At the GGA-PBEsol level, Ca2Rh2SiGeN2 in P2_1/m, no. 11 shows an average volume per atom of 16 Å^3/atom.
According to r²SCAN, a platinum dopant on an iridium site (Pt_Ir) in SrLaIr in P2_1/m, no. 11 (substituted fraction x = 1/8) has a DOS within ~0.4 eV of E_F of 0.569 states/eV per atom.
According to r²SCAN, a nitrogen dopant on a selenium site (N_Se) in Cu3AsSe4 in I-42m, no. 121 (substituted fraction x = 1/16) has a lattice parameter along the a axis of 5.491 Å, a unit-cell edge length c of 10.89 Å, a doped-site bond distance d_avg, averaged over the 4 nearest neighbours of 1.918 Å and a lattice volume change on a per-atom basis of -4.092 %.
According to rVV10, TaTi2Sn2Se10 in C2/m, no. 12 has a lowest zone-center optical phonon frequency (negative if imaginary) of -61.18 cm^-1.